DFT results

LaMg8, film with its surfaces parallel to the (110) planes, ≈14-Å-thick layer, film plane {100} in the underlying cubic frame, outermost Mg exchanged for Ca
functional: BEEF-vdW
electronic DOS in a window of about ±0.2 eV centered on the Fermi energy: 0.826 states/eV per atom

In4PdZn (1 0 1) surface (P4/mmm), 14.8-Å-thick slab
functional: HSE06
electronic DOS in a window of about ±0.2 eV centered on the Fermi energy: 0.364 states/eV per atom

AgI (P63mc), neutral I vacancy (site 2 of 2), 32-atom cell
functional: LDA
remark: doubtful: the moment doesn't fit the electron count, so bands are partly filled on this k-mesh
total spin moment per cell: 0.555 μ_B
largest atomic spin magnetic moment: 0.113 μ_B

CoNi2Pt (1 0 0) surface (I-4m2), 5.4-Å-thick slab
functional: r²SCAN
surface energy γ: 2.32 J/m²

PdSc2 (Fd-3m), Mg(Sc) (14-fold site), 1/16 substitution
functional: r²SCAN
unit-cell edge length a: 12.43 angstrom
mean dopant–neighbour distance over the 2 closest atoms: 2.907 angstrom
relative change in volume per atom: -0.415 %

Cl2Fr4O (1 0 0) surface (I4/mmm), 14.5-Å-thick slab
functional: BLYP
remark: doubtful: it includes the strain energy of another functional's geometry
surface energy γ: 0.04 J/m²

MgCd2SSe2 (P3m1)
functional: GGA-PBEsol
computed energy of the lowest unoccupied state relative to the highest occupied state: 0.172 eV

YHSe2, neutral Y vacancy in a sheet, 32-atom cell, from the pure elements
functional: LDA
remark: doubtful: it includes the strain energy of another functional's geometry
E_form: 7.09 eV

EuRhSi3 (I4mm), neutral Eu vacancy, 25-atom cell
functional: r²SCAN
electronic DOS in a window of about ±0.4 eV centered on the Fermi energy: 0.968 states/eV per atom
spin polarisation of the electronic states near the Fermi level: 60.80 %
total spin moment per cell: 26.7 μ_B
largest atomic spin magnetic moment: 6.359 μ_B

AsGaNa (0 0 1) surface (C2/m), 7.1-Å-thick slab
functional: vdW-DF-C09
E_vac − E_VBM: 2.89 eV

CoCr2Ge (F-43m)
functional: GGA-PBEsol
remark: doubtful
net spin moment: 0.26 μ_B/atom

thoreaulite (O6SnTa2), Fe(Sn), 1/4 substitution
functional: HSE06
ΔE_sub: -0.16 eV

ScGe (scandium monogermanide) (Pnma), (0 0 1) surface, 8.1-Å-thick slab
functional: WC
work function: 3.37 eV

Pb2Sn2HgS5 (Cm), (010) surface, 6.2 Å film
functional: LDA
computed band gap E_g: 0.75 eV

Ti2CSi (P63/mmc), Bi substituting for Si, 1 in 8
functional: GGA-PBEsol
electronic DOS in a window of about ±0.4 eV centered on the Fermi energy: 0.389 states/eV per atom

Y2IrSi (C2), Au substituting for Ir, 1 in 7
functional: HSE06
electronic DOS in a window of about ±0.4 eV centered on the Fermi energy: 0.579 states/eV per atom